First-principles data

## CrTiSnO₆ [#102]
r²SCAN+U results
shortest Cr–O distance: 1.89 Å
shortest Ti–O distance: 1.92 Å
shortest Sn–O distance: 2.03 Å

## Ba₃Mg₄Si₄ [#71]
DFT (r2SCAN) results
average QTAIM atomic volume of Ba: 27.6 Å3
average QTAIM atomic volume of Mg: 8.6 Å3
average QTAIM atomic volume of Si: 42.2 Å3